First-principles data

We ran r²SCAN on an O atom (bonded to 3 In; 2.87 Å from the defect) at an O vacancy holding one H (charge +1; as H on metal; the missing O was bonded to 1 In, 1 Ga and 2 Zn; nearest metals Ga at 1.9 Å, Zn at 2.4 Å, Zn at 2.5 Å, In at 2.8 Å and Ga at 3.3 Å) in a-InGaZnO4 obtained at a quenching rate of 270 K ps⁻¹ (remark: such values missed their lab check; a learned potential made the glass) and found that its quadrupole coupling C_Q of ¹⁷O is 3.77 MHz and its field-gradient asymmetry η is 0.21.